Cohesive energy, by material and method

rhombohedral SbI3. Calculations give 1.96 eV/atom with diffusion Monte Carlo on cohesion (with LDA's fixed nodes), 2.16 eV/atom with r2SCAN+rVV10 and 1.95 eV/atom with DFT-r2SCAN. Measurements give 1.73 eV per atom (heats of formation).

α-SnF2. Calculations give 4.15 eV/atom with r2SCAN+rVV10 and 4.07 eV/atom with DFT-r2SCAN. In the lab it is 3.81 eV per atom (heats of formation).

CrCl2 (Pnnm). Calculations give 3.31 eV/atom with DFT-PBE, 3.31 eV/atom with RPA, on the r2SCAN+U structure and 3.43 eV/atom with DFT-r2SCAN. Measurements give 3.58 eV per atom (heats of formation).

hexagonal Cr2N. Calculations give 4.9 eV/atom with DFT-PBE. In the lab it is 4.78 eV per atom (hexagonal, atomization enthalpy at 298 K, thermochemical cycle).

alpha-N (Pa-3). Calculations give 4.84 eV/atom with r2SCAN+rVV10. Measurements give 4.91 eV per atom (solid, atomization enthalpy at 0 K).

hcp Tc (P63/mmc). Calculations give 6.91 eV/atom with DFT-PBE, 6.26 eV/atom with DFT-r2SCAN and 6.65 eV/atom with r2SCAN+rVV10. Experiment gives 6.85 eV per atom (0 K) and 657 kJ/mol, or 6.81 eV per atom (enthalpy of atomisation at 298 K).

SbI3 (R-3). Calculations give 2.02 eV/atom with DFT-PBE. Experiment gives 1.73 eV per atom (heats of formation).

2H-CdI2 (P-3m1). Calculations give 1.92 eV/atom with DFT-r2SCAN and 2.12 eV/atom with r2SCAN+rVV10. Experiment gives 126 kcal/mol, or 1.821 eV per atom (CdI2 type).